Calculated properties

We ran r2SCAN on hexagonal YHfPd<sub>4</sub>Al<sub>2</sub> [P-6m2, no. 187] and found that its SC transition temperature (mu star = 0.10) is 0.56 K and its SC transition temperature (mu star = 0.16) is 0.00 K.

When rhombohedral ScIn<sub>3</sub>S<sub>6</sub> [R3, no. 146] is calculated with r2SCAN, the root-mean-square displacement of scandium along the c axis at 298 K is 0.101 Å, the √⟨u_⊥c²⟩ of Sc at 298 K is 0.094 Å, the root-mean-square displacement of indium along the c axis at 298 K is 0.109 Å, the √⟨u_⊥c²⟩ of In at 298 K is 0.097 Å, the root-mean-square displacement of sulfur along the c axis at 298 K is 0.103 Å and the √⟨u_⊥c²⟩ of S at 298 K is 0.093 Å.